DFT results

ordered Hf$_{0.8}$Zr$_{0.2}$C(110) surface [I4/mmm], thickness t = 6.9 Å | PET-OMat-S (machine-learned potential) | surface formation energy 1.71 J/m^2
epsilon-Fe$_{5}$Al$_{8}$, substitutional gold impurity at the aluminum site (12-fold site), 1 out of 16 | HSE12 | electronic density of states near the Fermi level (within about 0.4 eV) 0.230 states/eV per atom | spin polarization P close to the Fermi level 9.05 % | largest local magnetic moment (spin contribution) 2.834 μ_B
Ba$_{3}$CrN$_{3}$(0001) surface [P6$_{3}$/m], thickness t = 8.1 Å | r2SCAN+rVV10 | vacuum work function 2.36 eV
AgCu2Al [P4mm], (110) surface, 8.7 Å film | HSE06 | vacuum work function 4.64 eV
SrAg$_{5}$Se$_{4}$(100) surface [Immm], thickness t = 4.2 Å | r2SCAN | mean distance to the closest neighbouring atom 2.605 Å | film thickness measured between the outermost atomic centers 3.282 Å | shortest interatomic contact 2.447 Å
Si2CN4 [Aea2], Ni substituting for Si, 25% Ni | PBEsol+SOC (remark: doubtful: the moment doesn't fit the electron count, so bands are partly filled on this k-mesh) | total magnetic moment per cell 2.217 μ_B | largest local magnetic moment (spin contribution) 1.290 μ_B | largest orbital moment magnitude on any atom 0.082 μ_B
ordered LuSe$_{0.75}$S$_{0.25}$ [Pm$\bar{3}$m], neutral lutetium monovacancy (next to 6 Se), 32-atom cell, chemical potentials of the pure elements | r2SCAN | E$_{form}$ -0.73 eV
Cu$_{5}$AlZnGa [Fmm2] | PBEsol | mean atomic volume 12.3 Å³ per atom
ordered Ga$_{0.5}$Al$_{0.5}$P$_{0.5}$Sb$_{0.5}$(010) surface [Cm], thickness t = 6.1 Å | HISS | computed minimum direct energy gap 1.559 eV
ordered Zn$_{0.4}$Hg$_{0.6}$Se$_{0.2}$Te$_{0.8}$ [C2] | PBEsol | mean atomic volume 30.5 Å³ per atom
VBiO$_{3}$(100) surface [Pnma], thickness t = 5.6 Å | PET-OMat-S (machine-learned potential) | surface formation energy 0.78 J/m^2
Mn$_{2}$Fe$_{4}$PdNi$_{5}$ [P2/m], neutral iron monovacancy (next to 2 Fe, 2 Mn and 8 Ni), 24-atom simulation cell | HSE06 | electronic density of states near the Fermi level (within about 0.4 eV) 0.395 states/eV per atom | spin polarization P close to the Fermi level -43.17 % | total magnetic moment per cell 44.17 μ_B | largest local magnetic moment (spin contribution) 3.965 μ_B